Computed values

Compound	Symmetry	Method	Remark	Result
In2Pd3	P-3m1	HSE06	doubtful: it includes the strain energy of another functional's geometry	formation energy from the elements -0.54 eV per atom
Cd4RhSc	F-43m	HSE06	-	density ρ 8.497 g/cc; average distance from each atom to its closest neighbor 2.892 Å; lattice constant a 7.759 Å; average distance between Cd and its 6 nearest neighbours 2.743 Å